an extra Bi atom in amorphous Si3N4, charge 0, mean over cells' lowest sites by DD-PBE0 on r2SCAN geometries (remark: not checked against measurements; a learned potential made the glass; the guest binds to a flaw of the glass in some cells; charge or spin leaves the guest in some cells) => solution energy relative to a free Bi atom 1.70 eV
the aqueous reaction Si(CH3)2(OSiH3)2 + H2O → Si(OH)(CH3)2(OSiH3) + SiH3(OH), undissociated molecules at 1 mol/L in pure water, no explicit solvent by r2SCAN-D4/SMD//B3LYP-D4 (remark: checked against only a few measurements) => change in Gibbs energy on reaction at 25 °C 7.0 kJ/mol